GaN(000$\bar{1}$):H, neutral Mg atom on Ga's site, 0.75 ML H coverage, 1.05 nm² surface cell by rev-vdW-DF2//r²SCAN+rVV10 (remark: r2SCAN+rVV10 missed its lab check; may include the trapping of the dopant's carrier; the polar slab has an unscreened field) -> ΔE$_{seg}$(L6→L2), negative for favourable segregation -0.30 eV, energy of the atom in the fourth layer relative to the sixth layer -0.03 eV